Simulation summary

BiAlNi₂Zr₂ [I4̄2d], temp. 300 K / r2SCAN / cutoff frequency for 50% of the phonon heat transport in 100 nm grains 73 1/cm / cutoff frequency for 90% of the phonon heat transport in 100 nm grains 145 1/cm